According to r2SCAN+rVV10, CaCrTeO6 (P-31c) has a bulk modulus B_0 of 118 GPa.

At the DFT (r2SCAN) level, Ba8NiNb7O28 (Cm) shows a bulk modulus B_0 of 48 GPa.